crystal, symmetry, functional, "calculated min. direct gap (G0W0, incl. SOC) [eV]", smallest vertical gap minus band gap by single-shot GW including spin-orbit effects [eV]
AuRb2BrF8, Immm, G0W0@r2SCAN (with r2SCAN's spin-orbit coupling added), 6.29, 0.03